Simulation summary

When Pt12Si5 (platinum silicide) (space group I4/m, tetragonal) is calculated with r2SCAN, the b* value is 6 and the chroma C* is 6. When 197Au Mössbauer spectroscopy of K3Au3Bi2 intermetallic (space group R-3m, rhombohedral) is calculated with r2SCAN+rVV10, the quadrupole splitting ΔEQ of Au is -3.58 mm/s, the electric field gradient (EFG) Vzz at gold nuclei is -33.0 ×10²¹ V/m² and the (Vxx − Vyy)/Vzz at the Au site is 0.36. We ran r2SCAN on La2Pt2Ge (lanthanum platinum germanide) (space group Immm, orthorhombic) and found that its (Vxx − Vyy)/Vzz at the La site is 0.26, its electric field gradient (EFG) Vzz at platinum nuclei is 45.3 ×10²¹ V/m² and its (Vxx − Vyy)/Vzz at the Pt site is 0.17. We ran HSE06 + SOC on n-type conduction in Ge5Te4Se (space group C2/m, monoclinic) and found that its peak relaxation-time-normalized power factor at 900 K is 330 ×10¹⁰ W/(m K² s). We ran r2SCAN + SOC on p-type conduction in margarite (CaAl4Si2O10(OH)2) (remark: The holes are so heavy that they may hop rather than move in bands, which the calculation assumes) and found that its S at carrier concentration 1e+18 cm⁻³ and T = 300 K is 786 uV/K, its S at carrier concentration 1e+19 cm⁻³ and T = 300 K is 587 uV/K, its S at carrier concentration 1e+20 cm⁻³ and T = 300 K is 388 uV/K and its S at carrier concentration 1e+21 cm⁻³ and T = 300 K is 187 uV/K. We ran r2SCAN on Sn on Ga's site next to a vacancy of O in β-Ga2O3 (space group C2/m) and found that its binding energy (positive = bound) for (Sn_Ga–Vac_O)^+ formed from Sn_Ga^+ + Vac_O^0 is 0.45 eV. When n-type conduction in Nb2FePtSn2 intermetallic (space group I-42d, tetragonal) is calculated with HSE06 + SOC, the S at carrier concentration 1e+18 cm⁻³ and T = 600 K is -554 uV/K, the S at carrier concentration 1e+19 cm⁻³ and T = 600 K is -357 uV/K, the S at carrier concentration 1e+20 cm⁻³ and T = 600 K is -175 uV/K and the S at carrier concentration 1e+21 cm⁻³ and T = 600 K is -73 uV/K. We ran r2SCAN on Pd4Au4Bi intermetallic (space group I4/mmm, tetragonal) and found that its electric field gradient (EFG) Vzz at gold nuclei is 8.92 ×10²¹ V/m² and its (Vxx − Vyy)/Vzz at the Au site is 0.13. When YMnFe intermetallic (space group Imma, orthorhombic) is calculated with r2SCAN + SOC, the mL(Y) with spins along the a direction is -0.003 Bohr magnetons, the mL(Mn) with spins along the a direction is 0.004 Bohr magnetons, the mL(Fe) with spins along the a direction is 0.055 Bohr magnetons, the mL(Y) with spins along the c direction is -0.002 Bohr magnetons, the mL(Mn) with spins along the c direction is 0.003 Bohr magnetons and the mL(Fe) with spins along the c direction is 0.057 Bohr magnetons. When p-type conduction in HfSiTe (space group P4/nmm, tetragonal) is calculated with HSE06 + SOC, the S at carrier concentration 1e+18 cm⁻³ and T = 300 K is -1 uV/K and the S at carrier concentration 1e+19 cm⁻³ and T = 300 K is -1 uV/K. When the C49 ZrSi2 (010)/cubic ZnGa2O4 (100) interface is calculated with r2SCAN+rVV10 (remark: this method failed a lab check: work of separation), the work of separation is 2.55 J m⁻². When Pbcn W2C(010) on R-3c AlF3(01-12) is calculated with r2SCAN+rVV10 with HSE06 band edges (remark: this method failed a lab check: a barrier's change between two metals on one substrate), the Schottky barrier Φn is 3.13 eV and the Schottky barrier Φp is 7.62 eV. We ran r2SCAN+rVV10 on Cs2Au2GeS4 (space group Fddd, orthorhombic) and found that its magnitude of the Au quadrupole coupling constant is 696 MHz and its highest zero-field quadrupole resonance frequency of the Au nuclei is 357 MHz. When LaPt2Ga5 intermetallic (space group Immm, orthorhombic) is calculated with r2SCAN, the electric field gradient (EFG) Vzz at platinum nuclei is -3.75 ×10²¹ V/m² and the (Vxx − Vyy)/Vzz at the Pt site is 0.91. When Ti2CoIr2AgAl2 (space group P-4m2, tetragonal) is calculated with r2SCAN + SOC, the mL(Co) with spins along the c direction is 0.033 Bohr magnetons and the mL(Co) with spins along the a direction is 0.034 Bohr magnetons. We ran r2SCAN on TaPd4Au3 (space group C2/m) and found that its (Vxx − Vyy)/Vzz at the Ta site is 0.33. When La3Ni2O7-2222 (space group Cmcm, orthorhombic) is calculated with r2SCAN, the cohesive energy (E_coh) is 6.19 eV atom⁻¹. We ran r2SCAN on Ca3PtZn3 intermetallic (space group C2/m, monoclinic) and found that its electric field gradient (EFG) Vzz at platinum nuclei is -12.5 ×10²¹ V/m² and its (Vxx − Vyy)/Vzz at the Pt site is 0.29. When tetragonal K2MgH4 (001) with a cubic Laves phase YRh2 (100) overlayer is calculated with r2SCAN+rVV10 with HSE06 band edges (remark: this method failed a lab check: a barrier's change between two metals on one substrate), the Schottky barrier Φn is 0.49 eV. We ran r2SCAN on Ba2PdPt4In3 (space group P-4m2) and found that its electric field gradient (EFG) Vzz at palladium nuclei is -0.84 ×10²¹ V/m². When BaCaAg intermetallic (space group Pmm2, orthorhombic) is calculated with r2SCAN, the electric field gradient (EFG) Vzz at silver nuclei is -4.05 ×10²¹ V/m² and the (Vxx − Vyy)/Vzz at the Ag site is 0.59. When PbTm2Se4 (lead thulium selenide) (space group Pnma, orthorhombic) is calculated with HSE06 (remark: 4f levels left out), the computed Eg (with SOC) is 2.13 eV and the computed lowest direct bandgap including spin-orbit interaction is 2.34 eV. We ran r2SCAN+rVV10 with HSE06 band edges on Ba_K in cubic antiperovskite K3OI (in the growth that favours it most) (remark: further charges may be stable) and found that its E_form at the VBM (q = +1) is -0.68 eV and its E_form at the VBM (q = 0) is 1.62 eV. When Sn2Sb2Te4S (space group P-3m1, trigonal) is calculated with HSE06 + SOC, the intrinsic S at T = 600 K (DOS scattering model) is 19 uV/K and the intrinsic S at T = 900 K (DOS scattering model) is 8 uV/K.